Cs12Hg11CdSb12Se36 (Cm) by HSEsol => magnetic moment per atom 0.00 Bohr magnetons per atom